Calculated properties

With ωB97X-D3(BJ), we obtain for the product-side complex on the gas-phase ligand-exchange pathway from Ti(CH3)I3 + Al(CH3)3 to Ti(CH3)2I2 + Al(CH3)2I (singlet state) an interatomic distance R(Ti-I) for the bond cleaved during the reaction of 2.80 Å, a MBO of the Ti–I bond that breaks in the reaction of 0.65, an interatomic distance R(Al-C) for the bond cleaved during the reaction of 4.38 Å, a MBO of the Al–C bond that breaks in the reaction of 0.00, a r_Ti–C (bond formed during the reaction) of 2.02 Å and a Mayer bond index of the Ti-C bond that the reaction creates of 1.23.
Calculations on Ti(CH3O)2I2 + CH3OH → Ti(CH3O)3I + HI (gas-phase protonolysis) with ωB97X-D3(BJ) yield a length of the first reactant's titanium–iodine bond undergoing reaction of 2.56 Å, a Mayer bond order of the reacting Ti-I bond in the first reactant of 1.08, a Ti Hirshfeld charge (first reactant) of 0.43 e, a length of the reacting H–O bond in the second reactant of 0.96 Å and a Mayer bond order of the second reactant's reacting hydrogen–oxygen bond of 0.98.